OH-terminated α-cristobalite SiO$_2$(101) bearing 4.9 single Si–OH groups per square nanometer, Sn atom (in C4H13N2Sn; bonded to H and 2 N, and to O of the surface) of the adsorbed product of the step O-Sn(NMe2)3* → O-SnH(NMe2)2* + MeN=CH2 (earlier: Sn(NMe2)4 binds at O-H and loses NMe2 as HNMe2), surface coverage 0.61 nm⁻² | r2SCAN+rVV10 (remark: the product may have lower forms) | bond length Sn-H: 1.71 Å | shortest bond length Sn-N: 2.04 Å | longest bond length Sn-N: 2.05 Å | bond length Sn-O (to the surface): 1.95 Å | height above the adsorbate-free surface's top heavy atom: 1.5 Å